Simulation summary

## Al4Sn (space group I4/m, No. 87)
TPSS results
cell volume per atom: 18.5 Å^3/atom

## NaAgFeBr4 (space group P2/m, No. 10)
SevenNet-0 (machine-learned potential) results
cell volume per atom: 28.1 Å^3/atom

## LaAg2Al2 (space group I4/mmm, No. 139), +3% uniaxial strain along [110], other dimensions held
DFT (r2SCAN) results
average nearest-neighbor distance ⟨d_NN⟩: 2.789 Å
shortest center-to-vertex distance in the La coordination polyhedron: 3.457 Å
maximum first-shell bond length around lanthanum: 3.546 Å

## AgBTe2 (space group I-42d, No. 122)
r2SCAN+rVV10 results
hole effective mass (harmonic mean over directions): 0.234 m_e

## InGaS2 (space group Cm)
MS1 results
hole effective mass (harmonic mean over directions): 0.438 m_e

## Li2ReBr6 (space group R-3, No. 148)
rVV10 results
remark: not the ground state
cell volume per atom: 25.6 Å^3/atom

## SrTiO3 (space group R-3)
hybrid DFT (HSE06) results
calculated VBM–CBM gap: 5.43 eV
observed: SrTiO3 (cubic perovskite, Pm-3m): band gap = 3.2 eV

## MgCd5Te6 (space group C222, No. 21), +4.5% shear strain between [010] and [001]
DFT (PBEsol) results
wavenumber of the lowest-lying optical phonon at the Brillouin zone centre (negative if imaginary): 33.82 1/cm